DFT results

We ran GGA-PBEsol on YWAs3 [P21/m] and found that its heat of formation is -0.10 eV/atom. We ran r2SCAN meta-GGA on GaFe5 [Cmmm] and found that its total magnetic moment per atom is 2.18 μB/atom. We ran r2SCAN+rVV10 on the (001) facet of Zn2Fe [Cmcm] (4.2 Å thick film) and found that its calculated band-gap energy is 0.00 eV. When a neutral Ag vacancy (site 3 of 3) in MgY4Ag5 [P4/mmm] (40-atom cell) is calculated with r2SCAN meta-GGA, the density of states N(E) averaged over approximately E_F ± 0.4 eV is 0.675 states/eV per atom. When a neutral Sr vacancy in SrLaSi4 [I-4m2] (30-atom cell, from the pure elements) is calculated with r2SCAN+SOC (remark: doubtful: it includes the strain energy of another functional's geometry), the defect formation enthalpy ΔH_f is 3.12 eV. We ran HSE06 hybrid DFT on ZnHg2MgS4 [R3m] and found that its V/N is 23.6 Å³ per atom. When Mo5V4 [C2/m] is calculated with r2SCAN meta-GGA, the heat of formation is -0.14 eV/atom. We ran vdW-DF-C09 on a neutral O vacancy (next to 1 Sc and 1 Ti) in Ba3ScTi2O9 [P-3m1] (30-atom cell, from the pure elements) (remark: doubtful: it includes the strain energy of another functional's geometry) and found that its defect formation enthalpy ΔH_f is 1.35 eV. When Cl substituting for S (Cl_S) in TiHf2SSe5 [P3m1] (1-in-4 replacement) is calculated with r2SCAN+D3(BJ), the length of lattice vector a is 3.661 Å, the length of lattice vector c is 18.32 Å, the average bond length at the dopant site (3 nearest neighbors) is 2.659 Å and the per-atom volume change ΔV/V_0 is -0.188 %. We ran r2SCAN meta-GGA on CoRuMoTi3 [P4mm] and found that its density of states N(E) averaged over approximately E_F ± 0.4 eV is 0.743 states/eV per atom. When the (010) surface of InAlS2 [Ima2] (9.0 Å film) is calculated with HISS (remark: doubtful: it includes the strain energy of another functional's geometry), the E_surf is 0.24 J m⁻². When a two-dimensional structure of CoTeBr [C2/m] (layer count 5) is calculated with r2SCAN+rVV10, the average nearest-neighbor distance is 2.496 Å, the geometric thickness (center to center of the outermost atoms) is 26.87 Å and the mean interlayer d-spacing is 6.022 Å. When AlZn2Cu [Pmmn] is calculated with GGA-PBEsol (remark: without LO-TO splitting), the top zone-centre optical mode is 278 cm-1. When the (101) facet of Rh2FeTi3 [P4/mmm] (8.4 Å thick film) is calculated with GGA-PBEsol, the work function Φ is 3.74 eV. We ran SCAN on CoPt7 [Fm-3m] and found that its total magnetic moment per atom is 0.53 μB/atom. We ran r2SCAN meta-GGA on a (100)-oriented slab of GaVHf (~9 Å thick, indexed on the ordered crystal's axes, outermost Ga replaced by Al) and found that its density of states N(E) averaged over approximately E_F ± 0.2 eV is 0.946 states/eV per atom. We ran GGA-PBEsol on B substituting for C (B_C) (site 2 of 3) in Nb8C3N5 [Amm2] (1-in-6 replacement) and found that its density of states N(E) averaged over approximately E_F ± 0.4 eV is 0.477 states/eV per atom. We ran GGA-PBEsol on the (010) facet of AuLaS2 [C2/m] (11.5 Å thick film) and found that its E_surf is 0.52 J m⁻². We ran GGA-PBEsol on the (001) facet of W2Ti2C3 [C2/m] (15.4 Å thick film) and found that its density of states N(E) averaged over approximately E_F ± 0.2 eV is 0.460 states/eV per atom. We ran HSE06 hybrid DFT on the (10-10) facet of RhLiSe2 [P-3m1] (6.5 Å thick film) and found that its calculated direct gap E_g,dir is 1.017 eV. We ran HSE12s on the (110) facet of ZnAuFe [P4/nmm] (8.3 Å thick film) and found that its density of states N(E) averaged over approximately E_F ± 0.2 eV is 0.307 states/eV per atom, its DOS spin polarization near E_F is -2.60 % and its largest atomic spin magnetic moment is 3.402 μB. We ran HSE06 hybrid DFT on the (111) surface of Mg6Bi2N [Fm-3m] (5.2 Å film) and found that its calculated band-gap energy is 0.00 eV. When CuZn7Au3 [Cm] is calculated with GGA-PBEsol, the calculated band-gap energy is 0.00 eV. When the (110) facet of CdCu2SiS2Se2 [Fmm2] (8.3 Å thick film) is calculated with HSE06 hybrid DFT, the EA is 4.90 eV.